Computed values

## zinc-blende InP, N_{P}, ground-state configuration in each charge state
DFT-HSE06 results
V_rel (q = 0): -25.6 Å3
strain derivative of the formation energy in charge state 0 under tensile biaxial strain in the (001) plane: 103 meV/%
strain coefficient of the formation energy for uniaxial stress along [110], tension positive, charge state q = 0: 51 meV/%

## fcc Co, Li_{Co}
RPBE results
remark: this method missed its lab check
trace of the relaxation volume tensor: 0.7 Å3
slope of the defect formation energy versus biaxial strain in the (111) plane (tensile positive): -13 meV/%
dE_f/dε (uniaxial stress ∥ [100], tensile ε > 0): -2 meV/%

## HfZrO4 [Pc], vacancy of Zr next to interstitial H, an ordered alloy, in its lowest form at each charge
DFT-HSE06 results
remark: not checked against measurements
relaxation volume for q = -1, EF at the VBM: 4.7 Å3
relaxation volume ΔV_rel of the -1 charge state, Fermi energy at the conduction band edge: 3.0 Å3
strain derivative of the defect formation energy, dE_f/dε, for biaxial tension in the (001) plane, q = -1, EF at the VBM: 2 meV/%
∂E_form/∂ε for [100] uniaxial loading with free lateral relaxation, tensile strain positive, charge -1, Fermi energy at the VBM: 71 meV/%

## α-quartz SiO2 [P3221], C on O's site, in its lowest form at each charge
DD-r²SCAN results
remark: not checked against measurements
V_rel (q = 0): 11.9 Å3

## α-Al2O3 [R-3c], interstitial Al, in its lowest form at each charge
DFT-r2SCAN results
remark: not checked against measurements
relaxation volume for q = +1, EF at the VBM: 21.8 Å3
relaxation volume ΔV_rel of the +1 charge state, Fermi energy at the conduction band edge: 29.7 Å3
strain derivative of the defect formation energy, dE_f/dε, for biaxial tension in the (001) plane, q = +1, EF at the VBM: -376 meV/%
∂E_form/∂ε for [100] uniaxial loading with free lateral relaxation, tensile strain positive, charge +1, Fermi energy at the VBM: -133 meV/%

## 4H-SiC, In_{Si}, ground-state configuration in each charge state
DD-r²SCAN results
remark: not checked against measurements
relaxation volume for q = -1, EF at the VBM: 10.7 Å3
relaxation volume ΔV_rel of the -1 charge state, Fermi energy at the conduction band edge: 10.2 Å3
strain derivative of the defect formation energy, dE_f/dε, for biaxial tension in the (001) plane, q = -1, EF at the VBM: -253 meV/%
∂E_form/∂ε for [100] uniaxial loading with free lateral relaxation, tensile strain positive, charge -1, Fermi energy at the VBM: -101 meV/%

## wurtzite AlN [P6₃mc, no. 186], Auᵢ, in the most stable geometry along its diffusion pathway
DFT-PBEsol results
remark: not checked against measurements
relaxation volume for q = +1, EF at the VBM: 19.9 Å3
relaxation volume ΔV_rel of the +1 charge state, Fermi energy at the conduction band edge: 26.5 Å3

## cubic RuSi [Pm3̄m, no. 221], Ru_{Si}
DFT-r2SCAN results
defect relaxation volume (216-site supercell): 3.3 Å3
shortest defect–Ru distance: 2.59 Å
Bader charge on the Ru point-defect atom: -0.05 e

## Cu [Fm-3m], Mo on Cu's site
DFT-r2SCAN results
remark: the same calculation in PBEsol missed its lab check
trace of the relaxation volume tensor: 5.7 Å3
slope of the defect formation energy versus biaxial strain in the (111) plane (tensile positive): -74 meV/%
dE_f/dε (uniaxial stress ∥ [100], tensile ε > 0): -10 meV/%

## monoclinic HfO2 [P21/c], C on O's site next to a vacancy of O, in its lowest form at each charge
DFT-r2SCAN results
remark: not checked against measurements
V_rel (q = 0): 5.4 Å3
strain derivative of the formation energy in charge state 0 under tensile biaxial strain in the (001) plane: -42 meV/%
strain coefficient of the formation energy for uniaxial stress along [100], tension positive, charge state q = 0: -40 meV/%

## wurtzite ZnO [P6₃mc, no. 186], V_{Zn}, ground-state configuration in each charge state
HSEsol results
remark: not checked against measurements
relaxation volume for q = -1, EF at the VBM: 1.8 Å3
relaxation volume ΔV_rel of the -1 charge state, Fermi energy at the conduction band edge: -0.6 Å3
strain derivative of the defect formation energy, dE_f/dε, for biaxial tension in the (001) plane, q = -1, EF at the VBM: -12 meV/%
strain derivative of the defect formation energy for uniaxial stress along [100] (tensile strain positive), charge state -1, EF at the VBM, minimum over defect orientations: -8 meV/%
max. dE_f/dε over orientations (uniaxial stress ∥ [100], tensile ε > 0, q = -1, EF = E_VBM): -1 meV/%

## rutile GeO₂ [P4₂/mnm, no. 136], V_{Ge}, ground-state configuration in each charge state
DD-r²SCAN results
remark: the same atoms are lower as another defect; a doubtful state; not checked against measurements
V_rel (q = 0): 9.2 Å3